{"formula": "Mn2Co3Al", "sg": "Cmmm", "xc": "r2SCAN", "elastic constant (C44) [GPa]": 167, "elastic constant (C55) [GPa]": 169, "elastic constant (C66) [GPa]": 81.2}
{"formula": "YRhAl", "sg": "Pnma", "xc": "r2SCAN", "mean Bader charge (Y) [e]": 1.62, "mean Bader charge (Rh) [e]": -2.81, "mean Bader charge (Al) [e]": 1.18}
{"formula": "KPbScCl6", "sg": "P-31c", "xc": "r2SCAN shifted to the HSE06 gap + spin-orbit coupling", "onset of direct absorption at 1 per μm [eV]": 4.88, "computed onset above band gap [eV]": 0.00, "onset of direct absorption at 10 per μm [eV]": 4.88, "direct absorption at 589 nm [per μm]": 0.00, "efficiency of an ideal solar cell 0.5 μm thick by direct absorption [%]": 0.0}
{"formula": "RbKGa2H8", "sg": "R-3", "xc": "r2SCAN", "electron density of states mass [m_e]": 2.4, "effective density of conduction states at 300 K [per cm³]": 9.2e+19, "distance to the next conduction band [eV]": 0.70, "hole mass [m_e]": 4.0, "hole density of states mass [m_e]": 9.7, "effective density of valence states at 300 K [per cm³]": 7.5e+20}